Simulation summary

| Crystal | Case | Theory | Remark | Result |
|---|---|---|---|---|
| Ge–O bond cleavage in GeH2(SiH3)-OH (a cluster model of SiGe) by F⁻ in aqueous solution | 3 additional explicit H₂O, etchant at 1 mol L⁻¹, associative reaction path | PBE0-D3(BJ)/SMD//B3LYP-D4 | this method missed its lab check; the change with temperature is unreliable; rough, as its top isn't a saddle | log10(k_Eyring/s⁻¹) per bond at 80 °C with 1 mol/L etchant -1.1 |
| wet-chemical oxidation of the Si-H bond in SiF3-H with an aqueous H2SO5 solution | 3 additional explicit water molecules, 1 M preassociated etchant, stepwise oxidation | LC-ωPBE-D3(BJ)/SMD//B3LYP-D4 | this method missed its lab check; the change with temperature is unreliable | common logarithm of the transition-state theory (TST) rate per bond per second with 1 molar pre-associated etchant at 80 °C -6.0; common logarithm of the transition-state theory (TST) rate per bond per second with 1 molar pre-associated etchant at 130 °C -4.7 |
| reaction of H3O⁺(aq) with the SnO2 model cluster Sn(OH)3-OSn(OH)3 that hydrolyzes the Sn–O bond | explicit solvation by 3 extra waters, 1 molar etchant, hydrolytic mechanism | r2SCAN-D4/SMD//B3LYP-D4 | this method missed its lab check; the change with temperature is unreliable; the metal has fewer neighbors than in many solids, so may react far more easily than its film; the metal may hold too few waters; ωB97M-V's barriers on metals are below measured ones; forms with a further bridge, which can be much lower, were left out | log10(k_Eyring/s⁻¹) per bond at 80 °C with 1 mol/L etchant 6.1; log10(k_Eyring/s⁻¹) per bond at 160 °C with 1 mol/L etchant 7.2 |
| the aqueous cleavage of the Zr-O bond of Zr(OH)3-OZr(OH)3 (a cluster model of ZrO2) by water | no further explicit waters, etchant at 1 mol/L, hydrolysis | ωB97M-V/C-PCM//B3LYP-D4 | this method missed its lab check; the change with temperature is unreliable; the metal has fewer neighbors than in many solids, so may react far more easily than its film; the metal may hold too few waters; ωB97M-V's barriers on metals are below measured ones; forms with a further bridge, which can be much lower, were left out | log₁₀(k_TST/s⁻¹) per bond (pure H₂O, 80 °C) 2.0; log₁₀(k_TST/s⁻¹) per bond (pure H₂O, 160 °C) 3.9 |
| Si-N bond breaking by H2O (NH3-assisted, aqueous, Si3N4 cluster model SiH(OH)2-NHSiH3) | 3 additional explicit H₂O, etchant at 1 mol L⁻¹, associative reaction path | PBE0-D3(BJ)/SMD//B3LYP-D4 | this method missed its lab check; the change with temperature is unreliable; ωB97M-V's Si-N barriers are far below those from measured etch rates | log10(k_Eyring/s⁻¹) per bond at 80 °C with 1 mol/L etchant 3.7 |
| the aqueous cleavage of the Ge-O bond of Ge(GeH3)(OH)2-OGeH3 (a cluster model of germanium's native oxide) by H3PO4 | 3 further explicit waters, etchant at 1 mol/L, associative path | PBE0-D3(BJ)/SMD//B3LYP-D4 | this method missed its lab check; the change with temperature is unreliable | log10(k_Eyring/s⁻¹) per bond at 80 °C with 1 mol/L etchant 4.4; log10(k_Eyring/s⁻¹) per bond at 160 °C with 1 mol/L etchant 3.8 |
| aqueous oxidation of the Ge-Si bond of Ge(OH)-Si at a corner of a ten-atom cage cut from silicon and capped with H, as on a (111) face, with Si elsewhere (a cluster model of SiGe) by H2O2 | multistep oxidation in 1 M etchant with 3 extra explicit solvent waters | ωB97M-V/C-PCM//B3LYP-D4 | this method missed its lab check; the change with temperature is unreliable; ωB97M-V's barriers for Ge and SiGe are far above those from measured etch rates | log10(k_Eyring/s⁻¹) per bond at 80 °C with 1 mol/L etchant -1.3 |
| Ge-Ge bond-breaking step in germanium etching by aqueous F⁻ (cluster model GeH2(GeH3)-GeH3) | 2 additional explicit water molecules, 1 M etchant, direct pathway without adduct formation | r2SCAN-D4/SMD//B3LYP-D4 | this method missed its lab check; the change with temperature is unreliable; ωB97M-V's barriers for Ge and SiGe are far above those from measured etch rates | log10(k_Eyring/s⁻¹) per bond at 80 °C with 1 mol/L etchant -7.7 |
| HO2⁻-mediated oxidation of the Si-C linkage of Si(OSiH3)2(OH)-CH3 (cluster model of low-k OSG) in water | multistep oxidation in 1 M etchant with 3 extra explicit solvent waters | r2SCAN-D4/SMD//B3LYP-D4 | this method missed its lab check; the change with temperature is unreliable | log10(k_Eyring/s⁻¹) per bond at 80 °C with 1 mol/L etchant 1.2 |
| aqueous H2O2 + NH3 oxidation of the Ge–H bond of GeH3-H | +3 explicit H2O, [preassociated etchant] = 1 M, one-step oxidation | DLPNO-CCSD(T)/CBS//B3LYP-D4 plus ωB97M-V/SMD solvation | this method missed its lab check; the change with temperature is unreliable; B3LYP-D4 and ωB97M-V disagree, so the saddle may be misplaced; ωB97M-V's barriers for Ge and SiGe are far above those from measured etch rates | common logarithm of the transition-state theory (TST) rate per bond per second with 1 molar pre-associated etchant at 80 °C -9.3 |
| Si-O bond breaking by H3PO4(aq) in SiO2 modeled as a Si(OH)3-OSi(OH)3 cluster | 6 additional explicit H₂O, etchant at 1 mol L⁻¹, associative reaction path | LC-ωPBE-D3(BJ)/SMD//B3LYP-D4 | this method missed its lab check; the change with temperature is unreliable | log10(k_Eyring/s⁻¹) per bond at 80 °C with 1 mol/L etchant 1.3; log10(k_Eyring/s⁻¹) per bond at 160 °C with 1 mol/L etchant 1.1 |
| aqueous cleavage of the Si-C bond of SiF3-CH2SiH3 (a cluster model of SiC or SiCO) by water (helped by NH3) | 3 additional explicit H₂O, etchant at 1 mol L⁻¹, associative reaction path | PBE0-D3(BJ)/SMD//B3LYP-D4 | this method missed its lab check; the change with temperature is unreliable | log10(k_Eyring/s⁻¹) per bond at 80 °C with 1 mol/L etchant -6.5 |
| reaction in which H2O2 in water oxidizes the indium–nitrogen bond of the InN model cluster InCl2(H2O)-NH2 | multistep oxidation in 1 M etchant with 3 extra explicit solvent waters | ωB97M-V/C-PCM//B3LYP-D4 | this method missed its lab check; the change with temperature is unreliable; probably too high, as this functional overestimates saddles with a long O-O bond; the metal has fewer neighbors than in many solids, so may react far more easily than its film; the metal may hold too few waters; ωB97M-V's barriers on metals are below measured ones | log10(k_Eyring/s⁻¹) per bond at 80 °C with 1 mol/L etchant -8.6 |
| the aqueous cleavage of the Si-O bond of SiF3-OSn(OH)3 (a cluster model of a silicate of Sn) by water | 3 further explicit waters, in pure water, associative path | PBE0-D3(BJ)/SMD//B3LYP-D4 | this method missed its lab check; the change with temperature is unreliable; the metal has fewer neighbors than in many solids, so may react far more easily than its film; the metal may hold too few waters; forms with a further bridge, which can be much lower, were left out | log₁₀(k_TST/s⁻¹) per bond (pure H₂O, 80 °C) 6.8; log₁₀(k_TST/s⁻¹) per bond (pure H₂O, 160 °C) 7.6 |
| the aqueous oxidation of the Si-Ge bond of Si(GeH3)2(OH)-GeH3 (a cluster model of SiGe) by H2SO5 | 3 further explicit waters, etchant at 1 mol/L, its parts already together, multistep oxidation | r2SCAN-D4/SMD//B3LYP-D4 | this method missed its lab check; the change with temperature is unreliable; ωB97M-V's barriers for Ge and SiGe are far above those from measured etch rates | common logarithm of the transition-state theory (TST) rate per bond per second with 1 molar pre-associated etchant at 80 °C -0.1; common logarithm of the transition-state theory (TST) rate per bond per second with 1 molar pre-associated etchant at 130 °C 0.4 |